First-principles data

crystal & space group & method & maximum atom-resolved spin moment [Bohr magnetons] \\
\hline
Li$_2$MnSiSe$_4$ & I$\bar{4}$ & r2SCANh & 4.444 \\